## trigonal Bi3Mo4As3Te8 [P3]
r2SCAN+rVV10 results
net magnetic moment: 0.00 μB per atom